## monoclinic Hf1 O4 Pa1 (#13)
DFT (r2SCAN) results
energy of formation: -3.8 eV per atom

## cubic K7 Li1 Si8 (#205)
r2SCAN+rVV10 results
energy of formation: -0.2 eV per atom